When the initial uptake of RuO4 with no inhibitor on bare Ru(0001) versus 4H-SiC(0001), with one OH on each top Si atom (precursor at 10 Pa) is calculated with transition-state theory on optB88-vdW//r2SCAN+rVV10 (no better than guessing on published processes) (remark: r2SCAN+rVV10 missed its lab check on sticking probabilities; first steps on ideal surfaces, not a film's selectivity; the limits are for a further step that takes 1 s or no time; this approach missed its lab check on selectivity; uptake on Ru(0001) may be too high; uptake on hydroxylated SiC is rough), the lower limit of log10 of the uptake rate on Ru(0001) over that on hydroxylated SiC (150 °C) is 15.2, the lower limit of log10 of the uptake rate on Ru(0001) over that on hydroxylated SiC (250 °C) is 13.0, the lower limit of log10 of the uptake rate on Ru(0001) over that on hydroxylated SiC (350 °C) is 11.5, the upper limit of log10 of the uptake rate on Ru(0001) over that on hydroxylated SiC (150 °C) is 25.9, the upper limit of log10 of the uptake rate on Ru(0001) over that on hydroxylated SiC (250 °C) is 24.1 and the upper limit of log10 of the uptake rate on Ru(0001) over that on hydroxylated SiC (350 °C) is 22.9.